| formula | space group | theory | min. optical phonon freq. at Γ (imag. as negative) [cm^-1] |
|---|---|---|---|
| AlPd₂ | I4/mmm | GGA-PBEsol | 121.8 |